Simulation summary

| crystal | symmetry | functional | maximum atomic magnetic moment μ_max [μB] | magnetization [T] | lowest energy among non-FM spin configurations, referenced to FM [meV per magnetic atom] |
|---|---|---|---|---|---|
| Na3Mn2O5 | C2/m | r2SCAN+U | 3.34 | 0.00 | -17 |